Calculated properties

When Mn1 Sc1 Si1 (space group Pnma, No. 62) is calculated with DFT-r2SCAN, the a is 6.717 Å, the lattice constant b is 3.851 Å, the c-axis lattice parameter is 7.770 Å, the density ρ is 4.230 g/cm^3, the mean nearest-neighbour distance is 2.601 Å and the mean separation ⟨d⟩ between silicon and its 9 closest neighbors is 2.686 Å. Experimentally, Mn1 Sc1 Si1 (Fe2P type, P-62m) has a density of 4.44 g/cm³ (X-ray density, X-ray diffraction). We ran DFT-r2SCAN on Mg substituting for Al in InGa3Al2P6 (space group C222) (1 in 4) and found that its a is 5.559 Å, its lattice constant b is 16.77 Å, its c-axis lattice parameter is 5.535 Å, its mean distance between the dopant and its 4 nearest neighbours is 2.498 Å and its volumetric strain based on volume per atom is 1.416 %. We ran DFT-r2SCAN on a sheet of F1 Ga1 S1 and found that its a is 3.630 Å and its z_max − z_min of the atomic positions is 2.699 Å. When IrPtNi2Si4 (space group Pm) is calculated with DFT-r2SCAN, the a is 7.886 Å, the lattice constant b is 3.448 Å, the c-axis lattice parameter is 7.919 Å and the β (conventional cell) is 95.61 deg. When S substituting for Cl in Fr2PtCl6 (space group Fm-3m) (1 in 24) is calculated with DFT-r2SCAN, the a is 10.49 Å, the average distance from the dopant atom to the nearest neighboring atom is 2.271 Å and the volumetric strain based on volume per atom is 0.089 %. When a Lu-for-Ag substitution (Lu_Ag) in monoclinic silver(I) carbonate (1 in 12) is calculated with DFT-r2SCAN, the a is 3.194 Å, the lattice constant b is 9.760 Å, the c-axis lattice parameter is 5.132 Å, the mean distance between the dopant and its 3 nearest neighbours is 2.133 Å and the volumetric strain based on volume per atom is 5.585 %. When Ba4 Nb2 O9 (space group P63/m, No. 176) is calculated with DFT-HSE06, the a is 6.081 Å and the c-axis lattice parameter is 16.51 Å. When a Cd-for-Mg substitution (Cd_Mg) in Co4 Mg3 Si4 (space group I-43m, No. 217) (1 in 12) is calculated with DFT-r2SCAN, the a is 6.848 Å, the mean distance between the dopant and its 8 nearest neighbours is 2.805 Å and the volumetric strain based on volume per atom is 0.277 %. When a (010) film of magnesium telluride (about 14 Å thick) is calculated with DFT-PBEsol, the a is 4.531 Å, the lattice constant b is 6.786 Å, the mean nearest-neighbour distance is 2.761 Å and the z_max − z_min of the atomic positions is 11.79 Å. We ran DFT-r2SCAN on a Se-for-S substitution (Se_S) in Bi2 La3 S1 (space group P-3m1, No. 164) (1 in 4) and found that its a is 4.548 Å, its c-axis lattice parameter is 11.11 Å, its mean distance between the dopant and its 6 nearest neighbours is 3.126 Å and its volumetric strain based on volume per atom is 0.914 %. When a vanadium-for-Ta substitution (site 2 of 2) in 6R-tantalum(IV) sulfide (1 in 8) is calculated with rVV10, the a is 3.371 Å, the c-axis lattice parameter is 35.95 Å, the mean distance between the dopant and its 6 nearest neighbours is 2.453 Å and the volumetric strain based on volume per atom is -0.830 %. We ran DFT-r2SCAN on P substituting for N in CsC2N2I3 (space group Pmmn) (1 in 8) and found that its a is 6.876 Å, its lattice constant b is 16.49 Å, its c-axis lattice parameter is 4.733 Å, its average distance from the dopant atom to the nearest neighboring atom is 1.551 Å and its volumetric strain based on volume per atom is 1.988 %.